DFT results

| Formula | Space group | System | Theory | Remark | Result | measured |
|---|---|---|---|---|---|---|
| AlCu₂InO₄ | P3̄m1, No. 164 | - | r2SCAN+D3(BJ) | - | average volume per atom 11.6 Å^3/atom | - |
| ZrTiPd₂Si₄ | Pm, No. 6 | -1% (100) biaxial strain | SCAN | - | DOS within ~0.2 eV of E_F 0.280 states/eV per atom | - |
| Ca4SeTe3 | P-4m2 | - | HSE06@PBE | - | calculated E_gap 3.27 eV | - |
| Ti₃VO₈ | Cm, No. 8 | - | PET-OMat-S (machine-learned potential) | - | average volume per atom 12.2 Å^3/atom | - |
| GeBi₂S₂Te₂ | I4̄m2, No. 119 | - | DFT (PBEsol) | - | cell length a 5.904 Å; unit-cell edge length c 10.89 Å; calculated density 7.086 g/cc; average nearest-neighbor distance 2.804 Å; shortest bond length from Te to its first coordination sphere 2.979 Å; distance from Te to its farthest first-shell neighbor 3.126 Å | - |
| brownmillerite Sr₂In₂O₅ | - | under uniaxial strain of -0.8% in the [100] direction | DFT (PBE) | doubtful | direction-averaged hole mass m_h (harmonic mean) 0.797 m0 | - |
| W₃MoGeSi₇ | I4mm, No. 107 | - | PET-OMAD-S (machine-learned potential) | - | average volume per atom 13.5 Å^3/atom | - |
| γ-InSe | R3m | +3% uniaxial strain along [0001], other dimensions held | DFT-LDA | - | calculated E_gap 0.23 eV | unstrained InSe (γ, R3m): band gap 1.29 eV |
| ZrSSe | P3m1, No. 156 | - | DFT-LDA | - | average volume per atom 22.3 Å^3/atom | - |
| nevskite (BiSe) | - | -0.8% (0001) biaxial strain | PBE+D3(BJ) | - | strain energy E_s 0.921 meV per atom; average in-plane normal stress (+ tensile, − compressive) -0.610 GPa | - |
| Zn2SSe | P3m1 | +1% biaxial strain in the (0001) plane | DFT (r2SCAN) | - | average volume per atom 21.3 Å^3/atom | - |
| Ni₈Ge₃Si | P6̄m2, No. 187 | - | DFT (r2SCAN) | - | average volume per atom 11.3 Å^3/atom | - |